Computed values

AlN (No. 186), ordered alloy formed by replacing 1 out of every 8 N atoms with Sb, wurtzite structure, neutral Al8N7Sb cell of symmetry P3m1
functional: r2SCAN
average lattice constant a (per host unit cell): 3.265 Å
c$_{avg}$ (host-cell basis): 5.230 Å
volume change per Sb atom relative to the pure host: 27.0 Å^3

GaN (No. 186), ordered alloy formed by replacing 1 out of every 4 Ga atoms with In, wurtzite structure, neutral Ga3InN4 cell of symmetry P3m1, In fills whole (0001) planes
functional: RPBE
average lattice constant a (per host unit cell): 3.332 Å
c$_{avg}$ (host-cell basis): 5.457 Å

GaAs (No. 216), ordered alloy formed by replacing 1 out of every 8 Ga atoms with Be, neutral Ga7BeAs8 cell of symmetry F-43m
functional: r2SCAN
average lattice constant a (per host unit cell): 5.604 Å
volume change per Be atom relative to the pure host: -12.6 Å^3

Si (Fd-3m), ordered alloy with Se on 1 of 16 Si sites, neutral Si15Se cell of symmetry F-43m
functional: RPBE
average lattice constant a (per host unit cell): 5.526 Å

Ge (No. 227), ordered alloy formed by replacing 1 out of every 16 Ge atoms with Mg, neutral Ge15Mg cell of symmetry F-43m
functional: PBEsol
average lattice constant a (per host unit cell): 5.726 Å